Computed values

rev-vdW-DF2 run on W(C2H5)F2 adsorbed on W(110) (remark: this method missed its lab check) finished: formation energy (against W(s), CH4(g), HF(g) and H2(g)) = -1.17 eV